DFT results

Formula & Symmetry & Functional & Result \\
\hline
AlMg₃Mo₅NaO₂₀ & P1̄ & DFT-r2SCAN & average Bader volume of Na 9.4 Å^3; average Bader volume of Mg 4.7 Å^3; average Bader volume of Al 3.3 Å^3; average Bader volume of Mo 10.9 Å^3; average Bader volume of O 16.4 Å^3 \\
ordered Sr₀.₅Ca₀.₅Pd & P4/mmm & DFT-r2SCAN & average Bader volume of Sr 19.2 Å^3; average Bader volume of Ca 13.4 Å^3; average Bader volume of Pd 30.6 Å^3 \\
CoFeP₂Zr & I4̄m2 & DFT-r2SCAN & average Bader volume of Zr 13.2 Å^3; average Bader volume of Fe 10.5 Å^3; average Bader volume of Co 10.7 Å^3; average Bader volume of P 14.8 Å^3 \\
Fe₅V₄W & P4/mmm & DFT-r2SCAN & average Bader volume of V 10.6 Å^3; average Bader volume of W 16.3 Å^3; average Bader volume of Fe 13.9 Å^3 \\
GaHf₂N & P6₃/mmc & DFT-r2SCAN & average Bader volume of Hf 13.8 Å^3; average Bader volume of Ga 22.0 Å^3; average Bader volume of N 11.8 Å^3 \\
CuIP₄Se₄ & Cmce & r2SCAN+rVV10 & average Bader volume of Cu 14.6 Å^3; average Bader volume of P 19.7 Å^3; average Bader volume of Se 32.8 Å^3; average Bader volume of I 44.5 Å^3 \\
Ag₃Ca₃P₂Si & P6̄2m & DFT-r2SCAN & average Bader volume of Ca 13.3 Å^3; average Bader volume of Ag 21.2 Å^3; average Bader volume of Si 21.7 Å^3; average Bader volume of P 27.4 Å^3 \\
Cd₂Cl₉Cs₃Cu & C2/m & r2SCAN+U+rVV10 & average Bader volume of Cs 35.2 Å^3; average Bader volume of Cu 10.8 Å^3; average Bader volume of Cd 15.5 Å^3; average Bader volume of Cl 28.7 Å^3 \\
monoclinic Ba₂BiO₆Sb & - & DFT-r2SCAN & average Bader volume of Ba 23.3 Å^3; average Bader volume of Bi 16.3 Å^3; average Bader volume of Sb 9.0 Å^3; average Bader volume of O 14.2 Å^3 \\
CsO₈PdRu₂ & C2/m & DFT-r2SCAN & average Bader volume of Cs 36.0 Å^3; average Bader volume of Pd 12.7 Å^3; average Bader volume of Ru 12.7 Å^3; average Bader volume of O 15.7 Å^3 \\
La₃N₄Nb₂P₂ & I4/mmm & DFT-r2SCAN & average Bader volume of La 19.3 Å^3; average Bader volume of Nb 12.6 Å^3; average Bader volume of P 26.9 Å^3; average Bader volume of N 13.6 Å^3 \\
AsNb₂Zr & Cmcm & DFT-r2SCAN & average Bader volume of Zr 16.1 Å^3; average Bader volume of Nb 19.1 Å^3; average Bader volume of As 20.2 Å^3 \\